Crystal	Symmetry	System	Method	Remark	Ionization potential [eV]
Nd3CuGeS7(10-10) slab	P63	outermost layer S, subsurface S and Nd, from the bulk band edges	HSE06	4f levels left out	6.19
PbF2	Fm-3m	(110) surface, ending in PbF2 over PbF2, from the bulk band edges	HSE06	-	7.03
Na2Ta4O11(11-20) slab	R-3c	outermost layer 2 O (out of TaO2), subsurface a half-occupied layer of O, 2 Ta, 2 O, Ta (out of TaO2) and 2 O, from the bulk band edges	r2SCAN	-	7.68
MgTi2O2(PO4)2(0 0 1) slab	P21/c	outermost layer Ti, subsurface 2 O, from the bulk band edges	HSE06	-	7.95